First-principles data

AlCa3P3 [Pnma, no. 62], V_P center, direct coordinates 0.24 0.25 0.63, Wyckoff symbol 4c; r²SCAN with HSE06 band edges (remark: further charges may be stable); zero-phonon line for electron capture in charge state +2 1.02 eV; lattice relaxation energy for electron capture by the +2 charge state 0.52 eV; mean phonon energy of the q → q − 1 electron-capture transition with q = +2 25 meV; lower limit of the Huang-Rhys parameter for electron capture at q = +2 20.7; classical nonradiative multiphonon (NMP) barrier for electron capture in charge state +2 0.12 eV; PL band maximum ħω_max for radiative capture of a CBM electron in charge state +2 0.50 eV
inverse spinel O4SnZn2 [Imma, no. 74], Co_Sn center; r²SCAN with HSE06 band edges; E_ZPL (hole capture, initial charge -1) 1.67 eV; lattice reorganization energy λ (h⁺ capture, initial q = -1) 0.55 eV; mean phonon energy of the q → q + 1 hole-capture transition with q = -1 57 meV; S (Huang–Rhys, lower bound) for h⁺ capture at q = -1 9.6; classical barrier height E_b for nonradiative h⁺ capture at q = -1 0.57 eV; E_em (radiative h⁺ capture, initial charge -1) 1.12 eV